compound & symmetry & system & theory & remark & result \\
\hline
the reaction SiH3N(CH3)2* → N(CH3)2* + SiH3* on Si-terminated C54-TiSi2(111) precovered with 8.8 Si per nm² & - & 1.36 nm² cell & harmonic transition-state theory on RPBE//rev-vdW-DF2 & - & log₁₀(k_−1/s⁻¹), reverse step, per site with θ = 1 for each reacting adsorbate, T = 300 °C 0.1; base-10 logarithm of the reactive sticking coefficient at 300 °C -13.5 \\
reaction Ru(Me-amd)2(CO)2* + O* → Ru(Me-amd)2(CO)* + CO2* on Ru(0001) precovered with 7.5 O per nm² & - & 1.59 nm² cell, Me-amd: N,N'-dimethylacetamidinate & harmonic transition-state theory on r²SCAN+rVV10//rev-vdW-DF2 & the same calculation in rev-vdW-DF2 missed its lab check on clean surfaces' barriers; the barrier may be far too high, as the path may not begin at the reactant's lowest pose; the barrier may be too low, as DFT didn't follow the whole path; DFT didn't follow the whole path; may be too fast, as any rise to the separated fragments isn't counted & log10(kf/s⁻¹) at 200 °C, per site at unit coverages -6.8; log10(kf/s⁻¹) at 300 °C, per site at unit coverages -3.3; log10(kf/s⁻¹) at 400 °C, per site at unit coverages -0.8 \\
decomposition of SiH₃CH₃* to SiH₂CH₃* + H* over silicon-terminated NbSi₂(10-12) with preadsorbed chlorine (9.1 atoms/nm²) & - & 1.53 nm² surface supercell & rev-vdW-DF2 & this method missed its lab check on clean surfaces' barriers; the surface itself rearranges; an adsorbed state may be short-lived; the layer has a lower arrangement that the search missed; the layer rearranges into a higher form than its reference, and a lower one may exist; the search may have missed a lower arrangement of the layer; may include a further rebuilding of the surface; the barrier may be far too high, as the top wasn't joined to the reactant; getting through the layer probably has a higher barrier; no saddle, as the path falls straight to the products & activation energy along the proposed path, from the adsorbed reactant 0.44 eV \\
wurtzite AlN & P63mc & N on Al's site, charge +3, Cs symmetry, local vibrational mode: the 2nd highest of 2 & r2SCAN & - & fractional contribution of the defect's nitrogen atom to the kinetic energy of the mode 0.67; mode kinetic energy fraction on N at 1.34 Å from the defect's N 0.10; mode localization by kinetic energy fraction on the more strongly participating of 2 N neighbors 1.39 Å from the defect's N 0.07; fraction of the mode's kinetic energy on an N atom 1.39 Å from the defect N (smaller fraction of 2 such atoms) 0.06; angle between the c axis and the displacement of the defect N atom 90 degrees \\
hexafluorobutadiene adsorbed on GaN(0001), with OH on three in four of the top Ga atoms and H2O on the rest & - & molecular adsorbate, areal density 0.95 nm⁻² & ωB97M-V//r²SCAN+rVV10 & not checked against measurements; the slab has an unscreened polarization field; the surface is metastable, as it has a lower form; at best metastable, as a reacted form is lower in r2SCAN+rVV10 & binding energy to the surface (negative if bound) -0.45 eV \\
amorphous In-Ga oxide (In:Ga = 3:1) & - & Ga atom (neighbours O at 1.86, 1.88, 1.90, 2.00 and 2.15 Å; nearest metal Ga at 2.96 Å; 2.19 Å from the defect) at an O vacancy (charge +2; the missing O was bonded to 3 In and 1 Ga; nearest metals In at 2.0 Å, In at 2.0 Å, Ga at 2.2 Å, In at 2.6 Å and Ga at 3.7 Å) & LAK on r²SCAN geometries & such values missed their lab check; a learned potential made the glass; the sign means little, as η is near 1 & C_Q (e²qQ/h) of ⁷¹Ga 13.3 MHz; quadrupole asymmetry parameter η 0.97 \\
magnesium at the Σ9 (221)[1-10] symmetric tilt grain boundary in fcc rhodium & - & on the most open Rh site of the GB, 1 solute/0.87 nm² & r2SCAN & this method missed its lab check & E_seg relative to a substitutional site in bulk Rh (negative if bound) -0.11 eV \\
a-ZrO₂/a-Al₂O₃ stack & - & Zr atom (bonded to 5 O at 2.09 to 2.22 Å and 1 Al at 3.03 Å; 2.0 Å from the defect's centre; 0.9 Å into the amorphous ZrO2 from the interface) at an O vacancy (charge -1; spin moment 1 μB; 0.1 Å into the amorphous Al2O3 from the interface) in a stack & PBEsol ΔSCF on HSE06 geometries & atoms' shifts narrowly missed their lab check; one small model of the interface & initial-state component of the Zr 3d CLS vs. the same atom in the defect-free cell -0.72 eV; core-hole screening contribution to the Zr 3d shift with respect to the same atom in the absence of the defect -0.74 eV \\